[PBEsol] RhMg₂Sr₂ [P2₁/m], wavelength: 633, thickness: 10: ⟨σ_abs⟩/V over the 400–700 nm band for a small sphere in H₂O = 33.8 μm² per μm³, ⟨σ_abs⟩/V over the 700–1350 nm band for a small sphere in H₂O = 7.5 μm² per μm³, average interband ε_2 from 800 to 2500 nm = 35.8
[PBEsol] ZrTi2Hg [P42/mmc], wavelength: 633, thickness: 10: ⟨σ_abs⟩/V over the 400–700 nm band for a small sphere in H₂O = 18.1 μm² per μm³, ⟨σ_abs⟩/V over the 700–1350 nm band for a small sphere in H₂O = 3.4 μm² per μm³, average interband ε_2 from 800 to 2500 nm = 66.5
[PBEsol] Ni₂SiP₃ [P2₁], wavelength: 633, thickness: 10: ⟨σ_abs⟩/V over the 400–700 nm band for a small sphere in H₂O = 7.6 μm² per μm³, ⟨σ_abs⟩/V over the 700–1350 nm band for a small sphere in H₂O = 4.3 μm² per μm³, average interband ε_2 from 800 to 2500 nm = 32.5
[PBEsol] Sn₅Au₄ [R3m], wavelength: 633, thickness: 10: ⟨σ_abs⟩/V over the 400–700 nm band for a small sphere in H₂O = 9.8 μm² per μm³, ⟨σ_abs⟩/V over the 700–1350 nm band for a small sphere in H₂O = 2.2 μm² per μm³, average interband ε_2 from 800 to 2500 nm = 60.9